Calculated properties

1. BiCa3F4 (space group P4/mmm, no. 123): r²SCAN+rVV10 least plasma energy over polarisations 0.03 eV, share of sunlight that a flat surface absorbs 45 %, plasmonic quality −ε1/ε2 at 633 nm 1.84, reflectance at 633 nm 65 %
2. PdPb (space group Pm-3m), wavelength: 633, thickness: 10: PBEsol least plasma energy over polarisations 7.22 eV, ratio of the second-greatest to the greatest of the three principal plasma energies 1, reflectance at 633 nm 70 %, plasmonic quality −ε1/ε2 at 633 nm 0.96, lightness L* 83, redness a* 3
3. RbMg2Sb2 (space group I4/mmm): r2SCAN least plasma energy over polarisations 1.96 eV, share of sunlight that a flat surface absorbs 70 %, plasmonic quality −ε1/ε2 at 555 nm 0.00, reflectance at 555 nm 26 %, transmittance of daylight through a film 10 nm thick 62 %, contrast of the reflectance between polarisations at 555 nm 6 points
4. Au2Ca2Ba3Te2 (space group R-3m, no. 166): r²SCAN+rVV10 least plasma energy over polarisations 0.98 eV, share of sunlight that a flat surface absorbs 58 %